crystal & symmetry & method & B$_0$ [GPa] \\
\hline
BaNiGe & No. 62 & r²SCAN & 46 \\
half-Heusler VRuSb & F-43m & r2SCAN+rVV10 & 181 \\
Sc$_2$Zr$_6$In & No. 187 & r²SCAN & 86 \\
Cs2BeSiO4 & Cmc21 & r2SCAN+rVV10 & 48 \\